1. CdP4 (P21/c): strained cells' levels (r2SCAN, without spin-orbit coupling) holes' deformation potential 2.6 eV